Calculated properties

1. gaseous InCl2(hfac), name: dichloro(hexafluoroacetylacetonato)indium: G0W0@ωB97X-D3(BJ)//ωB97X-D3(BJ) (remark: not checked against measurements) binding energy of the occupied level numbered 20 from the HOMO, degenerate sets counted once 21.0 eV, binding energy of the occupied level numbered 21 from the HOMO, degenerate sets counted once 21.8 eV, binding energy of the occupied level numbered 22 from the HOMO, degenerate sets counted once 22.7 eV, binding energy of the occupied level numbered 23 from the HOMO, degenerate sets counted once 24.4 eV, binding energy of the occupied level numbered 24 from the HOMO, degenerate sets counted once 24.4 eV, binding energy of the occupied level numbered 25 from the HOMO, degenerate sets counted once 24.6 eV
2. gaseous ZnMe2(thf), name: dimethyl(tetrahydrofuran)zinc: G0W0@ωB97X-D3(BJ)//ωB97X-D3(BJ) (remark: not checked against measurements) binding energy of the occupied level numbered 20 from the HOMO, degenerate sets counted once 20.5 eV, binding energy of the occupied level numbered 21 from the HOMO, degenerate sets counted once 21.0 eV, binding energy of the occupied level numbered 22 from the HOMO, degenerate sets counted once 21.2 eV, binding energy of the occupied level numbered 23 from the HOMO, degenerate sets counted once 24.1 eV, binding energy of the occupied level numbered 24 from the HOMO, degenerate sets counted once 25.2 eV, binding energy of the occupied level numbered 25 from the HOMO, degenerate sets counted once 32.4 eV